Computed values

Q: What does r2SCAN give for SrCaO2 (space group R-3m)?
A: The mean Bader basin volume (Sr) is 16.4 Å³, the mean Bader basin volume (Ca) is 12.1 Å³ and the mean Bader basin volume (O) is 16.6 Å³.

Q: What does r2SCAN give for Ga2AgIr2 (space group No. 127)?
A: The mean Bader basin volume (Ir) is 18.8 Å³, the mean Bader basin volume (Ag) is 16.4 Å³ and the mean Bader basin volume (Ga) is 11.1 Å³.

Q: What does r2SCAN give for Cu3Ca2Ge2 (space group No. 12)?
A: The mean Bader basin volume (Ca) is 13.7 Å³, the mean Bader basin volume (Cu) is 17.2 Å³ and the mean Bader basin volume (Ge) is 23.9 Å³.

Q: What does r2SCAN+rVV10 give for Pb2Rb2Te2S (space group No. 12)?
A: The mean Bader basin volume (Rb) is 31.1 Å³, the mean Bader basin volume (Pb) is 34.4 Å³, the mean Bader basin volume (Te) is 55.4 Å³ and the mean Bader basin volume (S) is 37.6 Å³.